Simulation summary

At the PET-OMat-S (machine-learned potential) level, tetragonal barium titanium tin oxide Ba2TiSnO6 (P4/mmm, No. 123) (-3% (110) biaxial strain) shows a volume of 13.3 Å³/atom.
According to DFT (PBEsol), NaCl-type scandium bismuthide has a density of states within about 0.2 eV of the Fermi level of 0.202 states/eV per atom and a mean Fermi velocity of 6.072 10⁵ m/s.
According to DFT (r2SCAN), hexagonal hafnium nitride (HfN) (P6_3/mmc, No. 194) has a density of states within about 0.2 eV of the Fermi level of 0.247 states/eV per atom, a shear modulus (Hill average) of 172.7 GPa, a Young's modulus (Hill average) of 430.9 GPa, an elastic constant C11 of 562.4 GPa, an elastic constant C12 of 161.3 GPa and an elastic constant C13 of 129.9 GPa. Measurements on HfN (Fm-3m) find a Young's modulus of 420 GPa (ceramic, 298 K, 5% porosity). Measurements on HfN (cubic, Fm-3m) find a shear modulus of 202 GPa.
According to DFT-LDA, LiGa (Fd-3m) (on the lattice of LiAl) has a lowest optical phonon at the zone centre (negative if imaginary) of 161.8 cm⁻¹.
According to PET-OMat-S (machine-learned potential), orthorhombic Hg2Mg2STe3 (Pmm2, No. 25) has a formation energy of -0.56 eV/atom.
At the SevenNet-0 (machine-learned potential) level, rhombohedral tin antimonide SnSb7 (R3m, No. 160) (+1% [11-20] uniaxial strain) shows an energy relative to the unstrained cell of 0.395 meV/atom and a uniaxial stress, positive in tension of 0.405 GPa.
At the DFT (PBEsol) level, monoclinic CSi7 (Pm, No. 6) shows a density of states within about 0.2 eV of the Fermi level of 0.081 states/eV per atom.
At the SevenNet-0 (machine-learned potential) level, tetragonal intermetallic TiWCu2 (P4mm, No. 99) (remark: doubtful: it relaxed to a cell whose proportions differ from the given one's by over 8%) shows an elastic constant C44 of 70.44 GPa, a Poisson's ratio (Hill average) of 0.383, a longitudinal speed of sound in a polycrystal of 4.920 km/s, a transverse speed of sound in a polycrystal of 2.140 km/s and an elastic Debye temperature of 299.0 K.
At the DFT (PBEsol) level, tetragonal barium lead titanium oxide Ba2PbTi3O9 (P4/mmm, No. 123) shows a volume of 12.4 Å³/atom.
At the PET-OMat-S (machine-learned potential) level, orthorhombic GaBAsSb (Pmm2, No. 25) (remark: without LO-TO splitting) shows a highest zone-center phonon frequency of 534 cm-1.
According to DFT (PBEsol), orthorhombic strontium hafnium titanium oxide Sr2HfTiO6 (Amm2, No. 38) (-1.5% (001) biaxial strain) has a volume of 12.8 Å³/atom.
According to DFT (PBE), orthorhombic intermetallic PdAuCu2Sn2 (Fmm2, No. 42) has a density of states within about 0.4 eV of the Fermi level of 0.330 states/eV per atom.